tetragonal GeO2
functional: HSE06
remark: doubtful: it includes the strain energy of another functional's geometry
energy relative to the P21/c structure: -18.58 meV/atom

Sr2GeO4 (Ama2)
functional: rigid-ion Morse (force field)
energy relative to the P21/c structure: 68.33 meV/atom

anatase-type ZrO2
functional: AM05
remark: doubtful: it includes the strain energy of another functional's geometry
energy relative to the P21/c structure: 29.33 meV/atom